We ran r2SCAN on N on O's site in amorphous InGaZnO4 of low density (5.24 g/cm³) (charge 0, with N bonded to Ga at 1.93 Å, Ga at 1.94 Å, Zn at 2.03 Å) (remark: a learned potential made the glass) and found that its Bader partial charge on that nitrogen is -1.14 e.

When the aqueous cleavage of the Ge-H bond of Ge(GeH3)2(SiH3)-H (a cluster model of SiGe) by OH⁻ (3 further explicit waters, etchant at 1 mol/L, direct path with no adduct) is calculated with ωB97M-V/SMD//B3LYP-D4 (remark: this method missed its lab check; ωB97M-V's barriers for Ge and SiGe are far above those from measured etch rates), the free energy of activation ΔG_act (25 °C, max. rise from reactants or any prior minimum) is 124.3 kJ/mol, the log10(k_Eyring/s⁻¹) per bond at 25 °C with 1 mol/L etchant is -9.0 and the log_10 of the per-bond second-order Eyring rate constant (M⁻¹ s⁻¹) at 25 °C in the dilute limit is -9.0.

When the O-site F dopant in amorphous InGaZnO (In/Ga/Zn = 1/3/6) (at an O site originally bonded to Ga at 1.82 Å, Ga at 1.90 Å, Zn at 2.02 Å, Fermi level at the conduction band minimum, against ½F2 and ½O2) is calculated with r2SCAN (remark: a learned potential made the glass; not checked against measurements; one site in one model), the formation energy in charge state +1 is -0.99 eV.

We ran rev-vdW-DF2 on NbF5 [C2/m] (remark: has imaginary modes) and found that its phonon cutoff frequency ν_max, excluding LO–TO splitting is 736 cm^-1, its phonon zero-point energy is 0.054 eV/atom and its molar vibrational entropy at 298 K (per mole of formula units) is 164.9 J/(mol K).

We ran ωB97X-D3(BJ) on the saddle point for the gas-phase SiH(CH₃)₃ + HCOOH → SiH(CH₃)₂(OCHO) + CH₄ protonolysis reaction (singlet path) and found that its d(Si–C) of the breaking bond is 2.12 Å, its MBO of the breaking Si–C bond is 0.67, its d(H–O) of the breaking bond is 1.32 Å, its MBO of the breaking H–O bond is 0.39, its d(Si–O) of the forming bond is 2.10 Å and its MBO(Si···O) for the bond being formed is 0.49.

We ran binary-encounter-Bethe (BEB) theory on Hartree-Fock orbitals with an ωB97M-V threshold on gaseous MoO2(OMe)2 (name: dimethoxodioxomolybdenum) (remark: not checked against measurements; Hartree-Fock's electronic state may differ from DFT's) and found that its ⟨σ_ion v⟩ for Maxwellian electrons at kT_e = 2 eV is 1.1e-16 m³/s, its ⟨σ_ion v⟩ for Maxwellian electrons at kT_e = 3 eV is 1.3e-15 m³/s, its ⟨σ_ion v⟩ for Maxwellian electrons at kT_e = 5 eV is 1.1e-14 m³/s and its ⟨σ_ion v⟩ for Maxwellian electrons at kT_e = 10 eV is 7.4e-14 m³/s.

We ran rev-vdW-DF2 on Rh(211) slab carrying adsorbed Rh(cyclo[CCHCHCHCH]) and found that its shortest rhodium-rhodium bond from adsorbate to surface is 2.56 Å, its shortest adsorbate-to-substrate C–Rh bond distance is 2.09 Å, its d_Rh–C of the adsorbed species is 2.08 Å and its maximum C-C bond length within the adsorbate is 1.49 Å.

We ran HSE06 on interstitial Ta in monoclinic HfO2 [P21/c] (charge -2, spin 1/2, about C1 symmetry, nucleus: Hf with 7 O at 2.03 to 2.28 Å, 4.32 Å from the atom with the most spin) (remark: hardly checked against measurements for such a metal; this charge is never the stable one; the orbital term is left out, and may be large; the isotropic part lacks core polarization) and found that its A_iso(¹⁷⁷Hf) is 14.2 MHz and its ¹⁷⁷Hf anisotropic hyperfine parameter b (A∥ = a + 2b) is 0.44 MHz.

We ran PBE0-D3(BJ)//ωB97X-D3(BJ) on the reactant complex of the gas-phase protolysis Cu(Me-amd) + HCOOH → Cu(HCOO) + HMe-amd (singlet; HMe-amd: N,N'-dimethylacetamidine, Me-amd: N,N'-dimethylacetamidinate) (remark: not checked against measurements) and found that its enthalpy change from the free reactants at 298 K is -83.3 kJ/mol.

When tungsten silicide (WSi₂) [I4/mmm] (C11b structure, under a constant hydrostatic pressure of 8 GPa, in tension along [001], other stresses relaxed, stress and strain counted from the hydrostatic state) is calculated with r2SCAN (remark: not checked against measurements; approximate; only a few wavevectors were tested), the Cauchy stress at the first lattice instability (soft-phonon type) is 38.0 GPa and the nominal tensile strain at the onset of instability is 9.7 %.

When CF₂ on bare beta-Mo₂N(001) (coverage 0.69 per nm², reacted: split into CF (on Mo) and F (on Mo), 1 C-F bond opened) is calculated with rev-vdW-DF2 (remark: the same calculation in r2SCAN+rVV10 missed its lab check; the surface is metastable, as it has a lower form; other products may be lower), the reactive adsorption energy relative to the gas-phase molecule (negative = exothermic) is -4.84 eV.

We ran RPBE on the Y-Pd compound YPd [Cmcm] (remark: not checked against measurements) and found that its (ħω_p,a)² is 19.6 eV², its (ħω_p,b)² is 12.4 eV² and its squared Drude plasma frequency (ħω_p)² along c is 29.7 eV².